Calculated properties

formula & case & method & remark & lattice thermal conductivity at 300 K with defect scattering from force-constant changes only [W/(m·K)] \\
\hline
3C-silicon carbide & Pt$_{\mathrm{C}}$, charge state +1, 1 unpaired electron, free-carrier scattering neglected, defect concentration 1 × 10²⁰ cm⁻³ & PBEsol (partly with r2SCAN force constants) + T-matrix and Boltzmann transport & the same calculation in r2SCAN missed its lab check on dopants that give free carriers; the defect's scattering is probably a little low; leaves out scattering by the defect's spin or reorientation; from a small supercell, whose images affect the defect strongly; rough, as it relaxed to another structure than r2SCAN's; that move may be an artifact of one k-point; rough, as its distortion may be an artifact of one k-point & 226 \\